Computed values

Compound & Symmetry & Functional & Result \\
\hline
TaNbWCu3 & Pm & r2SCAN & resistivity at 300 K 24.5 μΩ cm \\
BaMgTe2 & R-3m & optB88-vdW & volume 34.6 Å³/atom \\